When Sr substituting for Hf adjacent to Sr substituting for Hf in o-HfO₂ in Pca2₁ (charge -1, spin 1/2, about C1 symmetry, nucleus: O with 1 O at 1.46 Å, 2 Hf at 2.08 to 2.56 Å and 2 Sr at 2.38 to 2.51 Å, part of the defect, 3.41 Å from the atom with the most spin) is calculated with HSE06 (remark: the electron may be partly the host's own), the ¹⁷O hyperfine coupling (A_xx + A_yy + A_zz)/3 is 0.12 MHz, the ¹⁷O dipolar hyperfine coupling T (A∥ = a_iso + 2T) is -0.19 MHz, the ¹⁷O C_Q is -19.3 MHz, the quadrupolar asymmetry parameter η_Q is 0.25 and the net spin within the atom's Voronoi cell is 0.000 electrons.
We ran r2SCAN on HSE06 geometries on Mg on Al's site next to interstitial Cu in α-Al2O3 in R-3c (charge -1, spin 1/2, about C3 symmetry, nucleus: O with 3 Al at 1.79 to 1.88 Å and 1 Cu at 2.14 Å, 2.38 Å from the atom with the most spin, mean of 3 alike) (remark: this charge is never the stable one; in a test radical the isotropic part was over 25% off the all-electron value) and found that its ¹⁷O hyperfine coupling (A_xx + A_yy + A_zz)/3 is -175 MHz and its ¹⁷O dipolar hyperfine coupling T (A∥ = a_iso + 2T) is -15.1 MHz.